With r²SCAN molecular dynamics, we obtain for the recoil ejection of O from the surface of initially clean Ru(10-10) with 6.5 O atoms added per nm² (0.92 nm² slab at 0 K, outermost O with 3 bonds to substrate Ru, launched at 6.101 eV along the outward normal, single run) a maximum restoring force on the O atom of 4.69 eV/Å, a height of the O atom above its initial position when the force peaks of 0.62 Å, an outgoing angle θ_out measured from the normal as the O gets clear of the surface of 52 deg, a lateral KE of the ejected O as it comes clear of 0.37 eV, a slab kinetic energy as the O atom clears the surface of 0.12 eV and a maximum atomic displacement in the slab as the O atom clears the surface of 0.20 Å.